Simulation summary

* ordered Hf0.5Zr0.5C(11-20) surface (P-6m2), t_film = 10.0 Å: DFT (r2SCAN) DOS near EF (about ±0.2 eV) 0.364 states/eV per atom
* GaAlPAs (P3m1), neutral P-on-As antisite, 36-atom cell: DFT (r2SCAN) average outward movement of the atoms coordinating the defect site -0.059 Å, max. displacement of host atoms 0.066 Å
* SnSO4, two-dimensional crystal: SCAN electron affinity χ 3.57 eV
* FeSi-type MnSi(001) surface, t_film = 4.5 Å: DFT-PBE avg. NN distance rNN 2.359 Å, film thickness measured between the outermost atomic centers 3.052 Å, minimum interatomic distance 2.330 Å
* AuSn, (10-10) film, about 8 Å thick, with Cu for the outermost Sn: DFT-PBE DOS near EF (about ±0.2 eV) 0.298 states/eV per atom
* CsCl-type IrAl, neutral hydrogen interstitial (H_i), 32-atom supercell, Al-rich conditions: optB88-vdW (remark: doubtful: it includes the strain energy of another functional's geometry) energy of formation 1.80 eV
* TaNbAsP (Imm2): DFT (r2SCAN) DOS near EF (about ±0.2 eV) 0.132 states/eV per atom
* Ti2TaW3 (P3m1): PET-OMAD-S (machine-learned potential) E_form -0.06 eV atom⁻¹